Simulation summary

Crystal, Symmetry, Method, Volume [Å³ per atom]
WTiNb₂C₄, "P3m1, trigonal", MACE-MPA-0 (machine-learned potential), 12.7